According to r2SCAN on HSE06 geometries, the (Al$_{Si}$ + Fe$_{i}$) complex in Si-I (charge 0, spin 3/2, about Cs symmetry, nucleus: Si with 3 Si at 2.35 to 2.36 Å, 1 Al at 2.49 Å and 1 Fe at 2.68 Å, 2.68 Å from the atom with the most spin) (remark: the isotropic part lacks core polarization) has an isotropic hyperfine interaction with the ²⁹Si nucleus of -13.3 MHz and an anisotropic HF interaction constant b for ²⁹Si (defined by A∥ = a + 2b) of -2.52 MHz.